When the point defect Pb_Cd in CdTe (charge +2, atom: Cd with 4 Te at 2.81 to 2.93 Å, 4.7 Å from the defect) is calculated with r2SCAN ΔSCF (remark: such values missed their lab check, which had only other elements), the initial-state component of the cadmium 3d XPS chemical shift, referenced to the defect-free host is 0.56 eV.